Computed values

one-shot HSE06 on r²SCAN+rVV10 orbitals and geometries run on vacuum-separated HfO2 (001) slab containing 3 cation planes and constructed from the non-centrosymmetric orthorhombic structure (space group Pca2_1), polar axis along c, 1×2 supercell, 1 O²⁻ transferred from the negative to the positive surface per 52 Å² (remark: not checked against measurements; the bare film is only metastable; it may have no barrier to the lower form; only metastable) finished: energy change from the bare film (per pair of charges put on the faces, negative if favorable) = -2.159 eV, change in ionisation energy from the bare film (from the bulk band edge, mean of both faces) = 0.60 eV
rev-vdW-DF2 run on Ru(acac)2(CO)2 adsorbed on Ru(10-15) precovered with 5.9 NH per nm², 1.69 nm² cell, acac: acetylacetonate (remark: this method missed its lab check on clean surfaces; an adsorbed state may be short-lived; the search may have missed a lower arrangement of the layer) finished: change in adsorption energy from the clean surface (positive if weaker) = 1.38 eV
ωB97X-D3(BJ) run on the gas-phase protolysis MoHCp2F + HF → MoCp2F2 + H2 finished: Mo-H distance (reacting bond in the first reactant) = 1.66 Å, Mo-H Mayer bond order (reacting bond in the first reactant) = 0.82, Hirshfeld charge on the Mo in the first reactant = 0.48 e, H-F distance (reacting bond in the second reactant) = 0.93 Å, H-F Mayer bond order (reacting bond in the second reactant) = 0.97
r2SCAN run on HfSiO4 (I41/amd), B on Si's site next to F on O's site, in its lowest form at each charge (remark: not checked against measurements) finished: relaxation volume (charge 0) = -4.0 Å³, slope of the formation energy with tensile biaxial strain in the (001) plane (charge 0) = 46 meV/%, slope of the formation energy with tensile strain under uniaxial stress along [100] (charge 0, minimum over orientations) = -11 meV/%, slope of the formation energy with tensile strain under uniaxial stress along [100] (charge 0, maximum over orientations) = 54 meV/%
r²SCAN ΔSCF on r²SCAN+rVV10 geometries run on bare Cu(100), F atom (bonded to C; one of 6 alike) of intact adsorbed hexafluoroacetylacetone (enol), coverage 0.99 per nm² (remark: its lab check passed, but had no case like this) finished: core-level F 1s binding energy (from the Fermi level, calibrated to one measured line) = 687.27 eV
DD-RSH-CAM run on zinc-blende ZnSe (F-43m), Rh on Zn's site finished: highest stable charge = 1 e, lowest stable charge = -1 e
HSE06 on r²SCAN+rVV10 geometries run on layered hexagonal (held flat) AlN with Ca on 16.7% of the cation sites and Sn on 16.7% of the cation sites, stress-free, one quasi-random Al32Ca8Sn8N48 cell (remark: not checked against measurements) finished: energy relative to the wurtzite phase = 251.1 meV per formula unit
HISS run on an O vacancy with added 2 H near the interface of HfO2 on GaN(0001), 0.8 Å into the amorphous HfO2 from interface 1, the Ga face, (0001), of GaN against HfO2 (remark: one site in one model; includes a wider rearrangement of the stack; the passivant doesn't stay bonded at the defect; not checked against measurements) finished: binding energy (positive if bound) relative to 2 free H atoms (charge +1 before and after) = 3.20 eV